formula & space group & functional & remark & formation energy per atom [eV atom⁻¹] \\
\hline
In2SSe2 & R3m, #160 & optB88-vdW & doubtful: it includes the strain energy of another functional's geometry & -0.54 \\
Cu2AgPO4 & I-42m, #121 & RPA@r2SCAN & - & -1.24 \\
InMn & P4/mmm, #123 & DFT (LDA) & doubtful: it includes the strain energy of another functional's geometry & 0.46 \\
perovskite-type Rh3CeB & - & DFT (LDA) & - & -0.70 \\